First-principles data

PBE+D3(BJ) predicts that WVSe4 (space group P-6m2, hexagonal) (uniaxial [1-100] strain of -2.25%) has a volume of 19.3 Å³ per atom.

PBEsol predicts that Lu2Pt8GaSb (space group R3m) has a volume of 17.6 Å³ per atom.